| compound | space group | method | result |
|---|---|---|---|
| Ca$_{5}$Pd$_{2}$Si | I4/mcm | r²SCAN | stiffness matrix element C$_{11}$ 70.5 GPa; stiffness matrix element C$_{12}$ 31.7 GPa; stiffness matrix element C$_{13}$ 31.7 GPa; stiffness matrix element C$_{33}$ 53.2 GPa; stiffness matrix element C$_{44}$ 24.0 GPa; stiffness matrix element C$_{66}$ 24.6 GPa |
| C$_{17}$H$_{13}$FO$_{2}$ | P-1 | r2SCAN+rVV10 | stiffness matrix element C$_{44}$ 10.1 GPa; stiffness matrix element C$_{55}$ 6.2 GPa; stiffness matrix element C$_{66}$ 6.6 GPa; stiffness matrix element C$_{14}$ 2.9 GPa; stiffness matrix element C$_{15}$ -0.4 GPa; stiffness matrix element C$_{16}$ 2.6 GPa |
| NaFe$_{2}$Mo$_{3}$O$_{12}$ | P-1 | r2SCAN+U | stiffness matrix element C$_{11}$ 98.4 GPa; stiffness matrix element C$_{12}$ 21.9 GPa; stiffness matrix element C$_{13}$ 17.0 GPa; stiffness matrix element C$_{22}$ 123 GPa; stiffness matrix element C$_{23}$ 38.8 GPa; stiffness matrix element C$_{33}$ 91.7 GPa |
| CuUO$_{4}$ | P2$_{1}$/c | r²SCAN | stiffness matrix element C$_{11}$ 192 GPa; stiffness matrix element C$_{12}$ 101 GPa; stiffness matrix element C$_{13}$ 84.2 GPa; stiffness matrix element C$_{22}$ 157 GPa; stiffness matrix element C$_{23}$ 94.8 GPa; stiffness matrix element C$_{33}$ 169 GPa |